DFT (r2SCAN) predicts that monoclinic ZrAg<sub>9</sub> (C2/m) has a λ<sub>dip</sub> (reflectance) of 690 nm and a dip reflectance of 63 %.
DFT (r2SCAN) predicts that monoclinic Ca<sub>2</sub>Zn<sub>3</sub>Al (Cm) has a λ<sub>dip</sub> (reflectance) of 700 nm and a dip reflectance of 62 %.
r2SCAN+rVV10 gives monoclinic Nb<sub>2</sub>NiSe<sub>6</sub> (C2/m) a λ<sub>dip</sub> (reflectance) of 460 nm and a dip reflectance of 33 %.
DFT (r2SCAN) gives MoZn (I4/mmm) a λ<sub>dip</sub> (reflectance) of 400 nm and a dip reflectance of 49 %.
DFT (r2SCAN) gives hexagonal Zr<sub>4</sub>InPN<sub>2</sub> (P-6m2) a λ<sub>dip</sub> (reflectance) of 460 nm and a dip reflectance of 51 %.
DFT (r2SCAN) gives cubic YScCuZn (F-43m) a λ<sub>dip</sub> (reflectance) of 440 nm and a dip reflectance of 28 %.
DFT (r2SCAN) gives CaPt2Zn (R-3m) a λ<sub>dip</sub> (reflectance) of 610 nm and a dip reflectance of 50 %.
DFT (r2SCAN) predicts that orthorhombic YCu<sub>6</sub>In<sub>6</sub> (Immm) has a λ<sub>dip</sub> (reflectance) of 670 nm and a dip reflectance of 58 %.
DFT (r2SCAN) gives tetragonal BaPtSi<sub>3</sub> (I4mm) a λ<sub>dip</sub> (reflectance) of 530 nm and a dip reflectance of 42 %.
r2SCAN+rVV10 predicts that La4NSe2S (P2/m) has a λ<sub>dip</sub> (reflectance) of 550 nm and a dip reflectance of 8 %.
r2SCAN+rVV10 gives trigonal Ba<sub>3</sub>Au<sub>2</sub>Zn<sub>2</sub>Sb<sub>4</sub> (P-3m1) a λ<sub>dip</sub> (reflectance) of 400 nm and a dip reflectance of 39 %.
DFT (r2SCAN) predicts that tetragonal Rh<sub>2</sub>HfIn (I4/mmm) has a λ<sub>dip</sub> (reflectance) of 480 nm and a dip reflectance of 43 %.